A (001)-oriented surface of Pt2LaSr7 (C2/m, no. 12) was studied in DFT-r2SCAN, where its surface energy σ equals 0.29 J m-2.
Mn4Sr3BaO12 (R-3m, no. 166) was studied in r2SCAN+U, with HSE06's ε∞, where its static dielectric constant equals 200.9.
Within r2SCAN with the coupling to phonons, RhTc (Pmma, no. 51) (spin-orbit: if heavy) is found to have an electronic heat capacity coefficient calculated with r2SCAN, after any correction for spin-orbit interaction of 3.89 mJ/(mol K²).
Within r2SCAN+rVV10, for the best-conducting or the mean polarisation, Zr4YN4 (I4/m, no. 87) (remark: above a zero of ε1 at 3.21 eV that is too damped to count) is found to have a first plasmon energy Ep (best-conducting or mean polarisation) of 14.51 eV.
Within r2SCAN+rVV10, MgZn2As2 (I41/acd) is found to have a density ρ of 4.81 g/cc, a formation energy ΔEcp relative to the most competing phases of 39 meV/atom and a cohesive energy (E_coh) of 2.65 eV/atom.
Within DD-r2SCANH with spin-orbit coupling, YGeO6As (P2_1/m, no. 11) is found to have a DD-r2SCANH minimum direct gap minus fundamental gap of 0.00 eV.
A (011)-oriented surface of Si2CN4 (Aea2, no. 41) was studied in r2SCAN+rVV10 (remark: may be polar), where its surface energy σ equals 1.94 J m-2.
Within DFT-PBEsol, ZnNi3Ge2 (P6/mmm, no. 191) is found to have a ΔHf of -0.32 eV/atom.
Within DFT-r2SCAN, Fe6SiB2 (Immm, no. 71) is found to have a maximum atomic magnetic moment μ_max of 2.53 μ_B, a net magnetization of 1.76 T, an abs((N_↑ − N_↓)/(N_↑ + N_↓)) at EF of 39 % and a FM stabilisation energy against the most favourable competing order of 95 meV per magnetic atom.
Within r2SCAN+rVV10, CuLa2SbS5 (Pnma, no. 62) is found to have a shear elastic modulus of 25 GPa and a tensile modulus of 67 GPa.
Within DFT-r2SCAN, Mo4N2H (P-3m1, no. 164) (spin-orbit: if heavy) is found to have a logarithmic moment ω_log of the Eliashberg spectral function at the r2SCAN level, after any spin-orbit correction of 25.2 meV, a London penetration depth λL in the clean limit of 61 nm, an intrinsic coherence length ξ0 (r²SCAN, SOC-corrected where applicable) of 1073 nm and a product λ⟨ω²⟩ of EPC constant and mean square phonon frequency in r2SCAN, with any SOC correction of 455 meV².
The (11-20) surface of HgCdTe2 (R3m) was studied in DFT-r2SCAN, where its surface energy σ equals 0.21 J m-2.